With r2SCAN+rVV10, we obtain for cubic LiAgTe (space group F-43m, No. 216) an average volume per atom of 23.7 Å³/atom.